amorphous InGaZnO4 of low density (5.24 g/cm³), Ga atom (neighbours O at 1.84, 1.88 and 1.88 Å; H at 1.63 Å; nearest metal In at 3.01 Å; 1.62 Å from the defect) at an O vacancy holding two H (charge +2; as one H on metal and a hydroxyl; the missing O was bonded to 1 In, 1 Ga and 1 Zn; nearest metals Ga at 1.6 Å, Zn at 2.0 Å, Zn at 3.0 Å, In at 3.0 Å and In at 3.6 Å) by HSE06 on r²SCAN geometries (remark: such values missed their lab check; a learned potential made the glass) -> ⁷¹Ga quadrupolar coupling constant C_Q 9.8 MHz, quadrupolar asymmetry parameter η_Q 0.85